Calculated properties

Crystal, Space group, Functional, Lowest optical phonon at the zone centre (negative if imaginary) [cm⁻¹]
FrNbN2, "Fd-3m, No. 227", r2SCAN, -57.41